Computed values

## Ag$_3$GeF$_7$ (space group #8)
r²SCAN shifted to the HSE06 gap results
absorption threshold for vertical transitions at α = 1 μm⁻¹: 3.17 eV
computed onset–gap separation (E$_{onset}$ − E$_{gap}$): 0.61 eV
absorption threshold for vertical transitions at α = 10 μm⁻¹: 4.30 eV
absorption coefficient at 589 nm from direct transitions: 0.00 per μm
theoretical maximum power conversion efficiency of a 0.5 μm thick solar cell from direct absorption: 2.6 %

## zircon-type ScPO$_4$ (space group #141)
r2SCAN meta-GGA results
bandgap pressure coefficient α$_P$: 33.7 meV/GPa
computed band gap volume deformation potential: -5.57 eV
computed V(∂E$_g$^dir/∂V): -6.97 eV
modulus of hydrostatic compression: 165 GPa